Simulation summary

Task: estimate the HSE06 result for MoAl3 in P6_3/mmc, no. 194 (lattice fixed to that of TiAl3).
Answer: calculated band gap 0.00 eV
When unstrained MoAl3 (phase not stated) is measured, the band gap is 0 eV (metallic, no gap).

Q: What does r2SCAN give for In4GaAl3P8 in P-4m2?
A: The hole mass (harmonic mean over directions) is 0.268 m_e.

Q: What does PBEsol give for CaIrMnSi2 in I-4m2, no. 119 (remark: without LO-TO splitting)?
A: The highest zone-center phonon frequency is 387 cm⁻¹.

Q: What does PBEsol give for Au2ZnSiSe2S2 in C2, no. 5?
A: The mean distance from the Au site to its 4 nearest neighbours is 2.612 Å.

Q: What does TPSSh give for GeSi2 in I4_1/amd, no. 141 (under 1 GPa)?
A: The calculated band gap is 1.01 eV.

Q: What does r2SCAN+rVV10 give for SrPdAs in Cmcm, no. 63?
A: The volume is 23.4 Å³ per atom.

Task: estimate the PBE0 result for SiC in Imm2, no. 44 (ε_biax = +0.75% in the (010) plane).
Answer: calculated smallest direct gap 3.297 eV
In experiments on unstrained SiC (3C, F-43m), the smallest direct gap is 6.0 eV (298 K).

Q: What does r2SCAN give for Ga2AlPAs2 in Cm, no. 8 (remark: doubtful)?
A: The mean electron effective mass is 0.23 electron masses.

Task: estimate the vdW-DF3-opt1 result for Ag2MgSnS3Se in Cm.
Answer: volume 24.2 Å³ per atom

Q: What does PBEsol+DMFT give for A15 Ti3Ir in Pm-3n, no. 223?
A: The largest lasting moment of a d shell in the paramagnet is 0.196 μB, the largest instantaneous moment of a d shell is 1.634 μB and the mass enhancement of the quasiparticles is 1.192.

Task: estimate the r2SCAN result for KSnH in Ama2, no. 40 (remark: without LO-TO splitting).
Answer: highest zone-center phonon frequency 1529 cm⁻¹

Q: What does PET-OMat-S (machine-learned potential) give for Zr6RhSn in Pm-3, no. 200?
A: The lowest optical phonon at the zone centre (negative if imaginary) is 69.85 cm⁻¹.

Q: What does optB86b-vdW give for TaNbV3 in Cm (at 12 GPa)?
A: The density of states within about 0.2 eV of the Fermi level is 1.454 states/eV per atom.

Q: What does rVV10 give for ordered As2Te2Se0.5S0.5 in P2/m, no. 10?
A: The formation energy is -0.06 eV per atom.

Q: What does PBEsol give for double perovskite Ba2YSbO6?
A: The bulk modulus is 143 GPa.

Q: What does PBEsol give for CsAgO2 in C2/c, no. 15?
A: The elastic Debye temperature is 164.5 K.

Q: What does PBEsol give for Co3Si in P6_3/mmc, no. 194 (ε_biax = +1% in the (10-10) plane)?
A: The lowest optical phonon at the zone centre (negative if imaginary) is 49.39 cm⁻¹.

Task: estimate the HSE06 result for Ta2P3 in P-6m2 (on the lattice of Mo2P3).
Answer: calculated band gap 0.00 eV

Q: What does evGW0@r2SCAN give for Na4HgP2 in R-3m, no. 166?
A: The calculated smallest direct gap is 2.204 eV.

Task: estimate the PBEsol result for Ba2SrS3 in Immm, no. 71.
Answer: static dielectric constant 14.1

Q: What does DD-RSH-CAM give for KNa2PO3S in Cm, no. 8 (ε_biax = -1.5% in the (001) plane)?
A: The calculated smallest direct gap is 7.813 eV.

Task: estimate the HSE06+D3(BJ) result for ZrSnS2Te2 in P3m1, no. 156.
Answer: volume 25.3 Å³ per atom

Task: estimate the r2SCAN+SOC result for ZrNb2N3 in P4/nmm, no. 129.
Answer: formation energy -1.39 eV per atom

Task: estimate the r2SCAN result for Ba2IrO4 in I4/mmm, no. 139.
Answer: volume 15.3 Å³ per atom